Task: estimate the transition-state theory on RPBE//r2SCAN+rVV10 result for the reaction SiHCl3(g) → SiCl3* + H* (dissociative adsorption) at two bonded surface atoms (bare Ge and bare Ge) on otherwise H-passivated Ge(110) surface (surface cell area 1.36 nm²) (remark: r2SCAN+rVV10 missed its lab check on barriers).
Answer: log10 of the reaction rate per free site in s⁻¹ from the gas at 1 Torr and 300 °C -10.9, log10 of the reaction rate per free site in s⁻¹ from the gas at 1 Torr and 400 °C -9.1 and log10 of the reaction rate per free site in s⁻¹ from the gas at 1 Torr and 500 °C -7.8

Q: What does transition-state theory on RPBE//r2SCAN+rVV10 give for the reaction GeH3CH3(g) → GeH2CH3* + H* (dissociative adsorption) at two bonded surface atoms (bare Si and bare Si) on otherwise H-passivated Si(110) surface (surface cell area 1.25 nm²) (remark: r2SCAN+rVV10 missed its lab check on barriers)?
A: The log10 of the reaction rate per free site in s⁻¹ from the gas at 1 Torr and 400 °C is -2.3, the log10 of the reaction rate per free site in s⁻¹ from the gas at 1 Torr and 600 °C is -1.4, the log10 of the reaction rate per free site in s⁻¹ from the gas at 1 Torr and 800 °C is -0.7 and the log10 of the reaction rate per free site in s⁻¹ from the gas at 1 Torr and 1000 °C is -0.3.